DFT results

HSE03 gives WMoS$_{3}$Te in #156 a calculated energy gap of 0.3 eV.
HSE06 gives YScPdCu in #38 a calculated energy gap of 0.0 eV.
HSEsol predicts that Al$_{4}$N$_{3}$P in #156 has a calculated energy gap of 0.0 eV.
PBEsol gives La$_{2}$NiZn in #38 (under biaxial strain of +3% in the (001) plane) a calculated energy gap of 0.0 eV.
PBEsol gives CaNi$_{4}$S$_{4}$O$_{4}$ in #12 a calculated energy gap of 0.0 eV.
r2SCAN predicts that YGaGe$_{2}$ in #123 has a calculated energy gap of 0.0 eV.
PBEsol gives MoVSi$_{2}$ in #10 a calculated energy gap of 0.0 eV.
HSE06 predicts that Ga2Al4N5P in P3m1 (+2.25% biaxial strain in the (11-20) plane) has a calculated energy gap of 0.0 eV.